Simulation summary

We ran DFT-PBEsol on the (010) monoclinic MgCd3S2Te2 surface [Cm] (10.9 Å film) and found that its specific surface energy is 0.34 J/m^2.